Simulation summary

CuHgAuSiS4(001) surface (I-4, tetragonal)
functional: r2SCAN meta-GGA
surface energy γ: 0.15 J/m^2

Sr4Cu2O7 (P2_1/c, monoclinic)
functional: AMSET without the carriers' screening of phonons (r²SCAN's bands fitted to HSE06's, with spin-orbit coupling)
POP share of the total electron scattering rate at room temperature (pure crystal): 97 %
AMSET n-type PF_best/PF_worst at room temperature and the optimal doping for the best axis: 2.3
(S²σ)_max along the best-performing axis (n-type, T = 300 K, AMSET): 3.1 μW/(cm K²)
AMSET n-type conductivity at room temperature for n = 10¹⁹ cm⁻³: 5 S/cm
electron mobility at n = 10¹⁹ cm⁻³ and 300 K (AMSET): 3 cm2/V·s